Formula  Space group  Method  Frequency of the lowest Γ-point optical mode (negative values denote imaginary frequencies) [cm-1]
NiTa2  Fm-3m, cubic  GGA-PBE  152.2